DFT results

Q: What does r2SCAN give for Au at the Σ11 (332)[1-10] symmetric tilt grain boundary in bcc Mo (one solute atom per 0.93 nm²) (remark: this method missed its lab check)?
A: The min E_seg vs. substitutional solute in bulk Mo (E_seg < 0: segregation favored) is -1.42 eV.